AlNbCSi in R3m | r2SCAN meta-GGA | crystallographic density Dx 5.015 g/cm3 | average nearest-neighbor distance 2.247 angstrom | a-axis length 3.042 angstrom | unit cell dimension c 19.83 angstrom | mean Al-site bond distance (CN = 3) 2.024 angstrom